First-principles data

- K2CdOsO6 (Fm-3m, No. 225): r²SCAN (remark: the crystal is unstable) energy to give off O2 1.35 eV per molecule
- Lu2HgO4 (C2/m, No. 12): HSE06 calculated band gap 3.55 eV
- Ti3Pt2C2 (P2/m, No. 10): r²SCAN shear modulus 105 GPa, Young's modulus 271 GPa
- SrBi2S4 (Pnma), Pb on Bi's site: the study of a defect (r2SCAN, against HSE06's band edges) defect's formation energy in mid-gap, under the growth that favours it 0.03 eV